Computed values

We ran r2SCAN on CuSbF7 (space group Imma) and found that its net moment is 0.00 μB/atom.

We ran r2SCAN + spin-orbit coupling on MgZnPtO4 (space group Imma) and found that its undoped carriers of each sign (900 K) is 2.1e+16 per cm³.

When p-type transport in ZnGeN2 (space group P21/c) is calculated with r2SCAN + spin-orbit coupling, the highest power factor over relaxation time (300 K) is 11 ×10¹⁰ W/(m K² s), the highest power factor over relaxation time (600 K) is 29 ×10¹⁰ W/(m K² s) and the highest power factor over relaxation time (900 K) is 43 ×10¹⁰ W/(m K² s).

We ran r2SCAN on pyrochlore Er2Sn2O7 and found that its volume is 12.5 Å³/atom.

When Cd2GeP4 (space group Pnma) is calculated with r2SCAN, the rms displacement along one axis at 298 K (Cd) is 0.117 Å, the rms displacement along one axis at 298 K (Ge) is 0.090 Å and the rms displacement along one axis at 298 K (P) is 0.094 Å.

We ran r2SCAN+rVV10 on ZrSnSe4 (space group Imm2) (T = 600 K) and found that its cubic forces at classical thermal displacements percent of harmonic is 26, its four phonon percent of heat carrying phonons scattering is 18 and its tunnelling percent of conductivity is 9.

When p-type transport in Ba2OsH6 (space group Fm-3m) is calculated with HSE06 + spin-orbit coupling, the Seebeck coefficient at 300 K (doping 1e+18 per cm³) is 661 μV/K, the Seebeck coefficient at 300 K (doping 1e+19 per cm³) is 463 μV/K, the Seebeck coefficient at 300 K (doping 1e+20 per cm³) is 268 μV/K and the Seebeck coefficient at 300 K (doping 1e+21 per cm³) is 99 μV/K.

When OsSbTe (space group P21/c) is calculated with r2SCAN, the rms displacement along one axis at 0 K (Os) is 0.026 Å, the rms displacement along one axis at 0 K (Sb) is 0.032 Å and the rms displacement along one axis at 0 K (Te) is 0.030 Å.

We ran r2SCAN + spin-orbit coupling on p-type transport in SrZn2WN4 (space group I-42m) and found that its Seebeck coefficient at 900 K (doping 1e+18 per cm³) is 826 μV/K, its Seebeck coefficient at 900 K (doping 1e+19 per cm³) is 628 μV/K, its Seebeck coefficient at 900 K (doping 1e+20 per cm³) is 431 μV/K and its Seebeck coefficient at 900 K (doping 1e+21 per cm³) is 245 μV/K.

We ran HSE06 + spin-orbit coupling on conduction electrons in CsSb2F7 (space group C2/c) and found that its highest power factor over relaxation time (300 K) is 5.5 ×10¹⁰ W/(m K² s), its highest power factor over relaxation time (600 K) is 11 ×10¹⁰ W/(m K² s) and its highest power factor over relaxation time (900 K) is 15 ×10¹⁰ W/(m K² s).

We ran r2SCAN+U+rVV10 on TiOBr (space group Pmmn) and found that its mean phonon frequency (Ti) is 261 cm-1, its mean phonon frequency (O) is 420 cm-1 and its mean phonon frequency (Br) is 120 cm-1.

When LiCrBr4 (space group P2/m) (T = 300 K) is calculated with r2SCAN+U+rVV10, the frequency below which heat is carried (50%) is 48 cm-1 and the frequency below which heat is carried (90%) is 114 cm-1.